DFT results

ordered Mg0.5Zn0.5Se (space group P-4m2), substitutional Nb on the Mg site, ordered alloy / r2SCAN+rVV10 (remark: the spin is unsure) / local moment on the Nb atom (charge 0, in its PAW sphere) 1.91 μB
niobium in place of an tungsten atom in amorphous Ni55W45, site-averaged / PBEsol on r2SCAN geometries (remark: the same calculation in r2SCAN missed its lab check; a learned potential made the glass; only 1 site gave a value; sites were chosen for an easy hop of the host's atom) / activation energy of the vacancy hop relative to W's own (barrier difference less binding) -0.37 eV
baddeleyite-type HfO2, Si–vacancy complex (Si_Hf–v_O), 3-coordinate O site, mean O–Hf bond length 2.08 Å, spin-only moments 0 μB (charge 0) and 1 μB (charge -1) / HISS (remark: the host also self-traps holes; such values missed their lab check) / vertical emission energy if radiative (hole capture at charge -1) 3.92 eV
one additional N atom incorporated in an amorphous TiN matrix, ensemble average over cells / r2SCAN (remark: not checked against measurements; a most stable site has a host atom moved to another place, and a lower one may have been missed; exchange with the host's own atoms wasn't searched, and may be easier; a learned potential made the glass) / zero-point correction to the activation energy of diffusion -0.03 eV
the aqueous oxidation of the Ge-Si bond of Ge(SiH3)(OH)2-SiH3 (a cluster model of SiGe) by HO2⁻, 1 further explicit water, etchant at 1 mol/L, a second alternative to the lowest path found, multistep oxidation / LC-ωPBE-D3(BJ)/SMD//B3LYP-D4 (remark: this method missed its lab check; rough, as a constrained structure stands in for a saddle; with so few waters the barrier may be far off; ωB97M-V's barriers for Ge and SiGe are far above those from measured etch rates) / Gibbs energy barrier at 25 °C (largest rise from the reactants or any minimum reached first) 49.9 kJ/mol
subsurface Cl interstitial in Ni-terminated δ-Ni2Si(100), with b < a < c, Cl loading of 1.9 atoms/nm², energetically preferred site 2.15 to 4.3 Å deep / BEEF-vdW on rescaled rev-vdW-DF2 geometries (remark: the same calculation in rev-vdW-DF2 missed its lab check on pure metals; the clean slab may be magnetic; a whole plane shifted sideways, so it may depend on the slab's size; metastable, as a structure with a displaced host atom lies over 1 eV lower) / absorption energy (Cl taken from gaseous HCl minus ½ H2, negative if exothermic) 6.41 eV
m-ZrO2, F–Y complex (F_O–Y_Zr), charge 0, on the O site with 3 Zr at 2.05 to 2.16 Å, atom: O with 2 Zr at 2.00 to 2.11 Å and 1 Y at 2.16 Å, 2.2 Å from the defect / r2SCAN / Bader charge of O (ground state) -1.32 e / change in the Bader charge of O (from the perfect crystal) -0.02 e
reaction Ni(acac)2* + H* → Ni(acac)* + Hacac* on Al-terminated Ni2Al3(10-11), Hacac: acetylacetone (enol), acac: acetylacetonate / harmonic transition-state theory on rev-vdW-DF2 (remark: this method missed its lab check on barriers; a much lower path may exist; only an estimate, as no saddle converged) / log10 of the forward rate constant in s⁻¹ (200 °C, per site at unit coverages) -19.8 / log10 of the forward rate constant in s⁻¹ (300 °C, per site at unit coverages) -14.0 / log10 of the forward rate constant in s⁻¹ (400 °C, per site at unit coverages) -9.9 / log10 of the backward rate constant in s⁻¹ (300 °C, per site at unit coverages) -17.0
ordered Ga0.75Al0.25P (space group P-43m), substitutional Au on the Al site, ordered alloy / HSE06 / emission width at 300 K (hole capture at charge -2) 0.25 eV
interstitial H near the interfaces of ZrO2 on an interfacial SiO2 layer on Si(001), first SiO2/ZrO2 interface (no. 2), 0.4 Å into the amorphous ZrO2, 1 O bonding in the +1 charge state, 2 Zr bonding in the -1 charge state / HISS (remark: one site in one model; shallow levels aren't counted; includes a wider rearrangement of the stack; its depth differs with its charge) / stable charge with the Fermi level at the VBM of Si 1 e / stable charge with the Fermi level at the CBM of Si -1 e
amorphous 3:1:1 indium-gallium-zinc oxide, In atom (bonded to 5 O; 3.00 Å from the defect) at interstitial H (charge -1; as H on metal; nearest metals In at 1.8 Å, In at 2.3 Å, In at 2.7 Å, In at 3.0 Å and Ga at 3.2 Å) / LAK on r2SCAN geometries (remark: such values missed their lab check, which had only other elements; a learned potential made the glass; usually not the lowest form at this charge) / quadrupole coupling C_Q of ¹¹⁵In 104 MHz
SiH3(NMe2) adsorbed on α-cristobalite SiO2(101) with 4.9 Cl per nm², molecular adsorption, coverage 0.61 nm⁻² / r2SCAN+rVV10 / shortest nonbonded distance from adsorbate Si to surface Cl 3.60 Å
initially clean Ge(100)-p(2×2) (asymmetric dimers) with 3.1 HCl/nm² added, recoil ejection of H from the surface, PKA: H with 1 H–Ge bond to the surface, depth from topmost atom: 0.52 Å, direction: outward normal, cell: 1.28 nm², temperature: 0 K / r2SCAN molecular dynamics (remark: not checked against measurements) / outward kinetic energy left to the H once it has escaped (estimated after a recoil of 3.32 eV) 0.08 eV / outward kinetic energy left to the H once it has escaped (estimated after a recoil of 4.731 eV) 1.53 eV
O vacancy near the monoclinic-ZrO2(001)/amorphous-SiO2 interface, 1.8 Å into the monoclinic ZrO2 from interface 2, at a site bonded to 3 Zr, Fermi level at the VBM of monoclinic ZrO2, against O2 molecules / r2SCAN (remark: one site in one model; not converged with the cell's size; not checked against measurements) / formation energy (charge +2) -0.28 eV
NbP (space group I41md), free-standing 1.75 nm thick (112) film, 16 atomic layers, unlike faces with the top one Nb-terminated, 300 K, current along [1-10] / PBEsol + non-self-consistent spin-orbit coupling on rescaled r2SCAN geometries (remark: not checked against measurements; functionals differ widely on its moments) / ballistic conductance per width 3.52 G₀/nm / ballistic conductance per cross-sectional area 0.157 ×10¹⁵ S/m² / ratio to the bulk's ballistic conductance per area 2.44 / ratio to the bulk's conductivity (at the same constant relaxation time) 1.21
reaction Al(C2H5)(Cp)* → Al(Cp)* + C2H5* on Al/Cu-terminated η2-CuAl(001) (axes b < c < a) / RPBE//rev-vdW-DF2 (remark: this method puts whole depositions too far uphill) / reaction energy (each species adsorbed separately) -0.61 eV